DFT results

Within r2SCAN, Bi₂PPb₂SbZn₂ (P1) is found to have a density of electronic states g(E) within roughly 0.4 eV on either side of the Fermi level of 0.187 states/eV per atom.

KNaTe (P4/nmm) was studied in PET-MAD-S 1.6 (machine-learned potential), where its formation enthalpy equals -1.23 eV/atom.